Computed values

Compound & Space group & Case & Theory & Remark & E$_{f}$ [eV per atom] \\
\hline
tetragonal ordered YSc$_{0.5}$Ga$_{0.5}$N$_{2}$ & I$\bar{4}$m2 & - & TPSS & doubtful: it includes the strain energy of another functional's geometry & -1.31 \\
tetragonal Pb$_{2}$TiO$_{4}$ & I4/mmm & - & hybrid DFT (HSE06) & - & -1.94 \\
triclinic RbCrSnSe$_{4}$ & P1 & P1 order with 67% unlike pairs & DFT (PBEsol) & - & -0.66 \\
B2 TiIr & - & - & PET-OMat-S (machine-learned potential) & - & -0.79 \\
rhombohedral Cu$_{2}$Cr$_{3}$NbS$_{8}$ & R$\bar{3}$m & - & DFT (r2SCAN) & - & -0.97 \\
rhombohedral CaInSbSe & R3m & - & DFT (LDA) & doubtful: it includes the strain energy of another functional's geometry & -0.81 \\
monoclinic Ge$_{3}$SSe$_{3}$Te$_{2}$ & Cm & - & rev-vdW-DF2 & - & -0.08 \\
rhombohedral ordered Cd$_{0.75}$Zn$_{0.25}$S$_{0.75}$Se$_{0.25}$ & R3m & - & DFT (r2SCAN) & doubtful: it includes the strain energy of another functional's geometry & -0.65 \\
TaRu & Imma & - & DFT (r2SCAN) & - & -0.28 \\
monoclinic Ag$_{2}$ZnSiSSe$_{3}$ & Cm & - & DFT (PBEsol) & - & -0.36 \\
orthorhombic MoTi$_{3}$CN & Amm2 & - & vdW-DF2 & doubtful: it includes the strain energy of another functional's geometry & -0.77 \\
WAl2Mo2C5 & R3m & - & RPA@r2SCAN & - & 0.15 \\
TiCuGa2 & Cmcm & - & hybrid DFT (HSE06) & - & -0.28 \\
tetragonal FrRb$_{2}$TaTe$_{4}$ & P$\bar{4}$2m & P222 order with 67% unlike pairs & hybrid DFT (HSE06) & - & -0.88 \\
tetragonal MgCoGa & P4/nmm & - & hybrid DFT (HSE06) & - & -0.02 \\
monoclinic Zr$_{4}$Mg & C2/m & - & DFT (r2SCAN) & - & 0.06 \\